Calculated properties

[AM05] Au2Cu3 (I4/mmm), at 6 GPa: mean density of states in a window of roughly ±0.2 eV centred on EF = 0.290 states/eV per atom
[r2SCAN] Zr3Sc3Ru2Pd4 (I4/mmm): calculated band-gap energy = 0.00 eV
[SevenNet-l3i5 (machine-learned potential)] Mg6NPAs2 (Fm-3m, cubic) (remark: without LO-TO splitting): maximum zone-center phonon frequency (no LO-TO splitting) = 570 cm^-1
[PBEsol] SrMnCoP2 (I-4m2), on the lattice of SrMnIrP2: mean nearest-neighbour distance = 2.438 Å, average distance from the Co site to its 4 nearest neighbors = 2.229 Å
[HSE06] Sr3S2Se (P-3m1, trigonal): calculated band-gap energy = 3.22 eV
[N12-SX] KNa2Au3SbAs (R3m, rhombohedral): effective mass of electrons = 0.14 m0
[MACE-MPA-0 (machine-learned potential)] TaIrCoNi (I-4m2), on the lattice of TaIrPtNi: min. optical phonon freq. at Γ (imag. as negative) = 88.46 cm^-1
[r2SCAN] AlBNP (Pmm2, orthorhombic), -2% (010) biaxial strain: unit-cell parameter a = 2.741 Å, lattice constant b = 3.408 Å, c = 4.675 Å, ρ = 3.146 g/cc, mean nearest-neighbour distance = 1.785 Å, shortest Al–neighbor distance in the first coordination shell = 1.907 Å